First-principles data

CaLaFeSbO6 [P1] by r2SCAN+U -> formation energy from the elements -2.62 eV per atom
Li2HgSnSe4 [I-42m] by r2SCAN+rVV10 -> atomic volume 25.7 Å³ per atom
CrOF [Pmn21] by r2SCAN+U+rVV10 -> calculated bandgap energy 2.39 eV
Ca2Ni6P5 (001) [I4/mmm], without spin polarization by r2SCAN -> surface energy 1.16 J/m^2
kagome iron monostannide by r2SCAN -> modulus of rigidity 53 GPa, elastic modulus 134 GPa
NiRhF6 [R-3] by r2SCAN+U -> calculated bandgap energy 0.46 eV
HfVMo [Imma], (110) surface by r2SCAN -> surface energy 2.68 J/m^2
Rb2GeS3 [C2/m] by HSE06 -> calculated smallest direct band-gap energy Eg,dir 3.48 eV
Ga2AlAsSe3 [Cm] by the RPA on formation and cohesion (on r2SCAN's orbitals) -> E_f (RPA) -0.74 eV per atom, RPA atomization energy per atom 3.40 eV per atom
orthorhombic Ba2SiO4 [Pnma] by diffusion Monte Carlo on cohesion (with LDA's fixed nodes, against r2SCAN) -> DMC correction to E_coh -0.09 eV per atom
CaPd3O4 [Pm-3n] by r2SCAN -> magnetic moment per atom 0.00 μ_B/atom
Y12Co5Bi (110) [Immm] by r2SCAN -> surface energy 1.03 J/m^2